Simulation summary

## Mg5SSe4 (No. 71)
PBEsol+D3(BJ) results
hole mass (harmonic mean over directions): 0.581 m_e

## CoNiAgIr (No. 25), +0.5% uniaxial strain along [010]
r2SCAN meta-GGA results
lattice constant a: 2.703 Å
lattice constant b: 4.237 Å
lattice constant c: 4.791 Å
density: 12.64 g/cm³
mean distance to the nearest neighbour: 2.551 Å
shortest distance from Ni to its first shell of neighbours: 2.473 Å

## Sn3Ge2S10 (No. 164)
HSE06 hybrid DFT results
calculated smallest direct gap: 1.857 eV

## MgYZn2Ga (No. 119)
HSE06 hybrid DFT results
volume: 20 Å³ per atom